We ran r²SCAN ΔSCF on r²SCAN+rVV10 geometries on a C atom (in C2H6NSi; bonded to 3 H and N) of the adsorbed product of the step O-SiH(NMe2)2* → O-SiH(NMeCH2)* + HNMe2 (earlier: SiH(NMe2)3 binds at O-H and loses NMe2 as HNMe2) on (101) face of alpha-cristobalite SiO2 carrying 4.9 hydroxyls per square nanometre as single silanols (surface coverage 0.61 nm⁻²) (remark: its lab check passed, but had no case like this; the product may have lower forms) and found that its BE(C 1s) relative to E_vac of the surface prior to adsorption (single-line experimental calibration) is 291.39 eV.
We ran RPBE ΔSCF on r²SCAN+rVV10 geometries on a C atom (bonded to O and 2 C, and to Ru of the surface) of intact adsorbed acetone on uncovered (0001) face of ruthenium (surface coverage 0.99 nm⁻²) and found that its Fermi-referenced C 1s XPS binding energy calibrated to a single measured peak is 285.19 eV.